First-principles data

Crystal; Space group; System; Method; Remark; Hole effective mass (harmonic mean over directions) [m_e]
Sn4S2SeTe; Pm; -1% biaxial strain in the (100) plane; GLLB-SC; -; 0.364
InGa3N4; Pm; +2% uniaxial strain along [010]; LDA; -; 0.279
ordered GeS0.5Se0.5; Amm2; -; LDA; doubtful; 0.128
K5AgS3; P-62m; -; PW91; doubtful; 4.514